Formula & Space group & Method & Result \\
\hline
CdP6N12H4 & Cmce & r²SCAN & c-axis hole mass m_h,c 2.7 m0; hole effective mass along a 3.1 m0; hole effective mass along the b axis 6.5 m0 \\
Tl3Ca2UTe6 & C2/m & r²SCAN+rVV10 & average volume per atom 35 A^3/atom \\